ωB97M-V//r²SCAN+rVV10 run on Si(100)-(2×1), with one H on each dimer atom, etch step (*Si)2(*SiH)SiH + HBr(g) → (*Si)(*SiH)SiHBr + *SiH (HBr breaking the Si-Si back bond), 1.18 nm² cell (remark: not checked against measurements) finished: E_ads before reaction (negative = bound) = -0.18 eV, reaction energy relative to the separated reactants = -0.33 eV